First-principles data

[DFT-r2SCAN] m-hafnium oxide, Tc at the Hf position, total magnetization (μB): 0 for q = -3, 1 for q = -4, metastable minimum for q = -3 (remark: one charge is never the lowest (negative U); a lower electronic state was found; the host also self-traps holes; such values missed their lab check): emission width at 0 K (hole capture at charge -4) = 0.46 eV
[DFT-HSE06] wurtzite GaN (P63mc), Sn on Ga's site next to a vacancy of Ga, net spin 2 μB at charge 0 and 1 μB at charge -1 (remark: such values missed their lab check): emission width at 0 K (hole capture at charge -1) = 0.38 eV
[DFT-r2SCAN] 4H-silicon carbide, carbon–silicon divacancy, C(k) and Si(k) sites, spin moment 1 μB in the -1 charge state and 0 μB in the -2 charge state, with the -2 state in a metastable geometry (remark: such values missed their lab check): emission width at 0 K (hole capture at charge -2) = 0.29 eV
[DD-r2SCAN] bixbyite indium oxide (Ia-3), Fe at the In position, In site type: 6 × O at mean 2.19 Å, spin polarization 4 μB at q = +1 and 5 μB at q = 0 (remark: such values missed their lab check): emission width at 0 K (electron capture at charge +1) = 0.55 eV
[DFT-HSE06] Si (silicon), substitutional As dopant adjacent to a substitutional Se dopant, net magnetization 0 μB (q = +1), 1 μB (q = 0) (remark: such values missed their lab check): emission width at 0 K (electron capture at charge +1) = 0.06 eV, emission width at 0 K (hole capture at charge 0) = 0.06 eV
[DD-r2SCAN] monoclinic zirconia, Ru at the Zr position, net magnetization 1 μB (q = -1), 0 μB (q = -2) (remark: the host also self-traps holes; such values missed their lab check): emission width at 0 K (hole capture at charge -2) = 0.53 eV
[DFT-HSE06] zinc-blende SiGe, Pd at the Si position, atomically ordered alloy, net magnetization 1 μB/cell (q = -1), 0 μB/cell (q = -2) (remark: the spin is unsure; such values missed their lab check): emission width at 0 K (hole capture at charge -2) = 0.11 eV
[DD-r2SCAN] alpha-quartz silica (P3221), vacancy on the Si sublattice, total magnetization (μB): 1 for q = -3, 0 for q = -4, metastable minimum for q = -3 (remark: an unsure charge correction; such values missed their lab check): emission width at 0 K (electron capture at charge -3) = 0.69 eV, emission width at 0 K (hole capture at charge -4) = 0.68 eV
[DFT-r2SCAN] beta-Si3N4 (P63/m), Mg on Si's site next to a vacancy of N, on the N site with 3 Si neighbours at a mean 1.73 Å, net spin 0 μB at charge +1 and 1 μB at charge 0 (remark: a lower electronic state was found; one charge is never the lowest (negative U); such values missed their lab check): emission width at 0 K (electron capture at charge +1) = 0.64 eV
[DFT-HSE06] Ge (germanium), vacancy adjacent to the H interstitial, net magnetization 1 μB (q = 0), 0 μB (q = -1) (remark: the spin is unsure; such values missed their lab check): emission width at 0 K (electron capture at charge 0) = 0.09 eV, emission width at 0 K (hole capture at charge -1) = 0.05 eV
[DFT-HSE06] GaAs (gallium arsenide), Ru at the Ga position, net magnetization 1 μB (q = 0), 2 μB (q = -1) (remark: the spin is unsure; such values missed their lab check): emission width at 0 K (hole capture at charge -1) = 0.12 eV
[DFT-HSE06] α-alumina, Ir at the Al position, net magnetization 2 μB (q = +2), 1 μB (q = +1) (remark: such values missed their lab check): emission width at 0 K (electron capture at charge +2) = 0.70 eV
[DFT-HSE06] C (Fd-3m), F on C's site, net spin 1 μB at charge 0 and 2 μB at charge -1 (remark: may be a broken-symmetry spin state; such values missed their lab check): emission width at 0 K (electron capture at charge 0) = 0.16 eV, emission width at 0 K (hole capture at charge -1) = 0.17 eV
[DD-r2SCAN] hexagonal La2O3 (P-3m1), vacancy of O, on the O site with 4 La neighbours at a mean 2.39 Å, net spin 0 μB at charge +2 and 1 μB at charge +1, in a metastable form at charge +1 (remark: the host also self-traps holes; such values missed their lab check): emission width at 0 K (hole capture at charge +1) = 0.44 eV
[DFT-HSE06] InGaZnO4 (IGZO) (P2/m), Al at the Zn position adjacent to a vacancy on the O sublattice, ordered-cation cell, O site, neighbours 3 In + 1 Zn, d_avg = 2.12 Å, M = 1 μB (q = +2), M = 0 μB (q = +1), metastable at q = +1 (remark: one charge is never the lowest (negative U); the pair isn't bound at some charges; such values missed their lab check): emission width at 0 K (hole capture at charge +1) = 0.44 eV